Calculated properties

compound  symmetry  system  measured  method  remark  theoretical band gap [eV]
SrMg₄O₅  C2/m  -  -  DSH+SOC  -  6.79
Cu₂IrAg  Pmmm  -  -  rev-vdW-DF2  -  0.00
In2GaAlN4  P3m1  on the lattice of Sc2GaAlN4  -  HSE12s  -  1.92
TiNH  F-43m  on the lattice of ZrNH  -  HSE06  -  1.29
LuSi₂ (lutetium disilicide)  I4₁/amd  -  -  HSE06  -  0.00
Ga₂TeS  P3̄m1  sheared by +4.5% between the [11̄00] and [0001] axes  -  HSEsol  -  1.41
B1 aluminium nitride  -  (111) in-plane biaxial strain of -0.5%  unstrained AlN (2H, P63mc): band gap = 6.2 eV (300 K)  PBEsol  -  4.50
NiSiO₃ (nickel metasilicate)  R3̄  in the NiGeO₃ lattice  -  HSEsol  -  4.70
CdHg₂Zn₂Se₅  I4̄m2  -  -  HSE06  -  0.97
Ag₄Pb₂S₂Te₃Se  P1  -  -  HISS  doubtful  0.39
ZrTiSnSe₆  P3m1  -  -  HSE06+D3(BJ)  -  0.46
ScTiCo₄  F4̄3m  -  -  PBEsol+DMFT  -  0.00
Ga₂Al₂As₃P  Cmm2  -  -  r2SCAN  -  1.60
Sc₂Te  I4/mmm  (001) in-plane biaxial strain of -1.5%  -  HSE06  -  0.00
NbIrSn  F-43m  -0.8% biaxial strain in the (001) plane  -  DD-r²SCANH  -  1.06
InGa₆P₇  I4̄m2  in the InGa₆As₇ lattice  -  HISS  -  1.93
CsHTe₃  P2₁  -  -  PBEsol  -  0.99
Sr4As2ClBr  P2/m  -1% biaxial strain in the (100) plane  -  WC  -  1.20
HfNbS₂Te₂  P3m1  -  -  HSE06  -  0.00
HfRhCo4  F-43m  -  -  PBEsol+DMFT  -  0.00
ScTaC₂  R3̄m  in the YTaC₂ lattice  -  HSE12  -  0.00
Fe₃TiSi₂  P3̄m1  -  -  r2SCAN  -  0.63
CaGaSi  Pmmm  in the SrGaSi lattice  unstrained CaGaSi (phase not stated): band gap = 0 eV (a metal, no gap)  PBEsol  -  0.00
CdHgS2  P-4m2  4 + 4 superlattice  -  HSE06  -  1.03
Mg₂CdAu₃Zn₂  Immm  -  -  HSE06  -  0.00
InSbS₄  P2/m  uniaxially strained by -0.5% along [010]  -  HSE06+D3  -  1.23
V2MoCr  F-43m  -1.5% biaxial strain in the (001) plane  -  HSE06  -  0.00
Nb₅Ag  Cmmm  uniaxially strained by -3% along [100]  -  HSE06  -  0.00
InGaS₂  P2₁/m  under biaxial strain of +2.4% in the (010) plane, other dimensions fixed  -  HSE06  -  1.62
BaSbH  R3m  -  -  r²SCAN0  -  1.72
SrAgPt₂Sn  I4̄m2  in the SrMgPt₂Sn lattice  -  PBEsol  -  0.00
PbMnF₆  R3̄m  -  -  QSGW  -  6.82